Simulation summary

Al2 As4 Ga3 In1 P2 in P1, triclinic, neutral missing Al atom (v_Al) (site 1 of 4), simulation box of 24 atoms by GGA-PBEsol (remark: doubtful) -> net μ_spin per cell 0.453 μB, maximum local spin moment 0.064 μB
Co1 P1 W1 in Pnma, orthorhombic by PET-OMat-S (machine-learned potential) -> average volume per atom 12.2 Å³ per atom
B1 C1 Ti2(0 1 0) surface in P21/m, monoclinic, t_film = 9.1 Å by GGA-PBEsol -> average nearest-neighbour interatomic distance 1.979 Å, z_max − z_min of the slab's atomic positions 7.646 Å, closest atom–atom distance 1.721 Å
G-phase V6Ni16Si7 by GGA-PBE -> cell length a 11.06 Å; vs lab value: a = 11.13 Å (G phase, Mg6Mn23 type)